First-principles data

| Crystal | System | Theory | Remark | Result |
|---|---|---|---|---|
| crystalline silicon (Fd-3m) with 9.2×10²⁰ cm⁻³ of gallium impurities occupying 1.85% of the lattice sites | periodic array of neutral dopants, at the undoped r2SCAN lattice, no spin-orbit coupling | HSE06 on r2SCAN geometries | this method missed its lab check | theoretical change in the band gap (undoped host with as many holes in jellium) -0.014 eV; optical effective mass (undoped host with as many holes in jellium) 0.372 m_e; unscreened plasma energy (undoped host with as many holes in jellium) 1.85 eV |
| β-Ga2O3 (C2/m) with Hf on 8.33% of the Ga sites (3.2×10²¹ cm⁻³) | periodic array of neutral dopants, site beside 6 O, at the undoped r2SCAN lattice, no spin-orbit coupling | TASK on r2SCAN geometries | the same calculation in HSE06 missed its lab check | theoretical change in the band gap (undoped host with as many electrons in jellium) -0.112 eV; rise of the absorption edge (undoped host with as many electrons in jellium) 1.733 eV; optical effective mass (undoped host with as many electrons in jellium) 0.593 m_e; unscreened plasma energy (undoped host with as many electrons in jellium) 2.72 eV |
| crystalline InGaZnO4 (R3m) at a substitutional Al doping level of 3.1×10²¹/cm³ (Zn-site fraction 25%) | crystal with Ga and Zn in separate layers, periodic array of neutral dopants, at the undoped r2SCAN lattice, no spin-orbit coupling | TASK on r2SCAN geometries | the same calculation in HSE06 missed its lab check | theoretical change in the band gap (undoped host with as many electrons in jellium) -0.074 eV; rise of the absorption edge (undoped host with as many electrons in jellium) 1.866 eV; optical effective mass (undoped host with as many electrons in jellium) 0.649 m_e; unscreened plasma energy (undoped host with as many electrons in jellium) 2.55 eV |
| Si3Ge (P-4m2) with B on 3.12% of the Ge sites (3.8×10²⁰ cm⁻³) | ordered alloy, periodic array of neutral dopants, at the undoped r2SCAN lattice, no spin-orbit coupling | LAK on r2SCAN geometries | the same calculation in HSE06 missed its lab check | theoretical change in the band gap (undoped host with as many holes in jellium) 0.007 eV; optical effective mass (undoped host with as many holes in jellium) 0.340 m_e; unscreened plasma energy (undoped host with as many holes in jellium) 1.24 eV |
| InP (F-43m) with Si on 3.7% of the P sites (7.3×10²⁰ cm⁻³) | periodic array of neutral dopants, at the undoped r2SCAN+rVV10 lattice, no spin-orbit coupling | LAK on r2SCAN geometries | the same calculation in HSE06 missed its lab check | theoretical change in the band gap (undoped host with as many holes in jellium) 0.011 eV; rise of the absorption edge (undoped host with as many holes in jellium) 0.358 eV; optical effective mass (undoped host with as many holes in jellium) 0.558 m_e; unscreened plasma energy (undoped host with as many holes in jellium) 1.34 eV |
| Zr-doped InGaZnO4 (R3m, 6.25% of In sites, 7.7×10²⁰ cm⁻³) | crystal with Ga and Zn in separate layers, periodic array of neutral dopants, at the undoped r2SCAN lattice, no spin-orbit coupling | r²SCAN | the same calculation in HSE06 missed its lab check | theoretical change in the band gap (undoped host with as many electrons in jellium) -0.001 eV; rise of the absorption edge (undoped host with as many electrons in jellium) 1.007 eV; optical effective mass (undoped host with as many electrons in jellium) 0.390 m_e; unscreened plasma energy (undoped host with as many electrons in jellium) 1.65 eV |
| Si3Ge (P-4m2) with P on 3.12% of the Ge sites (3.8×10²⁰ cm⁻³) | ordered alloy, periodic array of neutral dopants, at the undoped r2SCAN lattice, no spin-orbit coupling | TASK on r2SCAN geometries | the same calculation in HSE06 missed its lab check | theoretical change in the band gap (undoped host with as many electrons in jellium) -0.014 eV |
| GaAs (F-43m) with Mg on 1.56% of the Ga sites (3.4×10²⁰ cm⁻³) | periodic array of neutral dopants, at the undoped r2SCAN lattice, no spin-orbit coupling | LAK on r2SCAN geometries | the same calculation in HSE06 missed its lab check | theoretical change in the band gap (undoped host with as many holes in jellium) 0.000 eV; rise of the absorption edge (undoped host with as many holes in jellium) 0.281 eV; optical effective mass (undoped host with as many holes in jellium) 0.411 m_e; unscreened plasma energy (undoped host with as many holes in jellium) 1.07 eV |